Gd<sub>3</sub>MnB<sub>7</sub> (Cmcm, #63) was studied in r²SCAN, where its plasma energy equals 2.22 eV, its rms band velocity at the Fermi level equals 2.92 ×10⁵ m/s, its ρλ equals 31.2 ×10⁻¹⁶ Ω m², its minimum plasma frequency equals 1.90 eV, its maximum plasma frequency equals 2.62 eV and its resistivity scaling figure of merit ρλ for the best axis equals 23.1 ×10⁻¹⁶ Ω m².
Within r²SCAN, cubic Laves phase TmIr<sub>2</sub> is found to have a principal component of the electric field gradient at the thulium site of 0.00 ×10²¹ V/m².
Within r2SCAN+rVV10, Ca<sub>3</sub>Y<sub>4</sub>Se<sub>8</sub> (C2/m, #12) is found to have a DOS at E<sub>F</sub> of 0.24 per eV per atom.
Within r²SCAN, SrCuPdF<sub>6</sub> (P312, #149) is found to have a net spin moment of 0.00 μ_B/atom.
TaNi<sub>2</sub> (I4/mmm, #139) was studied in r²SCAN, where its density of states at the Fermi level with spin-orbit coupling equals 0.40 per eV per atom and its cohesive energy including spin-orbit coupling equals 5.87 eV per atom.
Within r²SCAN, YZr2Rh2 (I4/mmm) (remark: metallic, and in good metals electrons carry most of the heat) is found to have a B/G of 4.27, a speed of sound (longitudinal) of 4.67 km s⁻¹, a transverse acoustic velocity of 1.97 km s⁻¹, a mean sound speed of 2.23 km s⁻¹, a Debye temperature θ<sub>D</sub> of 238 K and a κ<sub>min</sub> of 0.61 W/m-K.
RbIn<sub>4</sub>Br<sub>5</sub> (I4/m, #87) was studied in r2SCAN+rVV10, where its energy spacing of the two uppermost valence bands equals 0.37 eV.
Tl<sub>3</sub>Zn<sub>2</sub>CrF<sub>9</sub> (C2/m, #12) was studied in r2SCAN+U, where its nearest-neighbour Zn–F distance equals 1.99 Å, its nearest-neighbour Cr–F distance equals 2.01 Å and its nearest-neighbour Tl–F distance equals 2.82 Å.